Computed values

DFT-PBEsol predicts that substitutional Se on the As site ($\mathrm{Se_{As}}$) (site 2 of 2) in As4 Ga7 Sb3 (R3) (1 in 8) has a calculated E$_{LUMO}$ − E$_{HOMO}$ of 0.000 eV.
DFT (r2SCAN) predicts that a two-dimensional crystal of Hf1 Se1 Te1 has a calculated E$_{LUMO}$ − E$_{HOMO}$ of 0.000 eV.
hybrid DFT (HSE06) gives substitutional Sb on the W site ($\mathrm{Sb_{W}}$) (next to 6 Se) in a sheet of ordered WSe$_{1.75}$S$_{0.25}$ (25% Sb) a calculated E$_{LUMO}$ − E$_{HOMO}$ of 0.000 eV.
DFT (LDA) gives substitutional Bi on the Te site ($\mathrm{Bi_{Te}}$) (next to 6 Ge) in As2 Ge2 Te5 (P$\bar{3}$m1) (20% Bi) a calculated E$_{LUMO}$ − E$_{HOMO}$ of 0.000 eV.
WC gives a neutral Cd-on-Hg antisite ($\mathrm{Cd_{Hg}}$) in ordered Cd$_{0.5}$Hg$_{0.5}$Te (R3m) (28-atom cell) a calculated E$_{LUMO}$ − E$_{HOMO}$ of 0.089 eV.
PBE+D3(BJ) gives Al1 As1 B1 N1 (Cm) (under -1.5% of biaxial strain in the (10-10) plane (on the ordered crystal's own axes)) a calculated E$_{LUMO}$ − E$_{HOMO}$ of 0.189 eV.
hybrid DFT (HSE06) predicts that a neutral Te vacancy (site 1 of 4) in SnGe4STe4 (Cm) (30-atom cell) has a calculated E$_{LUMO}$ − E$_{HOMO}$ of 0.090 eV.
DFT-PBEsol predicts that substitutional Au on the Pb site ($\mathrm{Au_{Pb}}$) in B1 PbSe (1 in 16) has a calculated E$_{LUMO}$ − E$_{HOMO}$ of 0.000 eV.
DFT-PBE gives N substituting for S (site 1 of 2) in Sn2S3Te (Ima2) (1 in 12) a calculated E$_{LUMO}$ − E$_{HOMO}$ of 0.000 eV.
DFT (r2SCAN) predicts that substitutional B on the Si site ($\mathrm{B_{Si}}$) (next to 1 Ge and 3 Sn) in ordered Sn$_{0.1875}$Ge$_{0.5625}$Si$_{0.25}$ (P3m1) (25% B) has a calculated E$_{LUMO}$ − E$_{HOMO}$ of 0.000 eV.
PBE+D4 predicts that substitutional C on the N site ($\mathrm{C_{N}}$) (next to 1 Si) in N2 Si1 Zn1 (R3m) (under -1.2% of biaxial strain in the (0001) plane (on the ordered crystal's own axes), 25% C) has a calculated E$_{LUMO}$ − E$_{HOMO}$ of 0.000 eV.
DFT (LDA) gives substitutional As on the Se site ($\mathrm{As_{Se}}$) (next to 3 Ge) in Ge1 Sb2 Se4 (R3m) (1 in 16) a calculated E$_{LUMO}$ − E$_{HOMO}$ of 0.000 eV.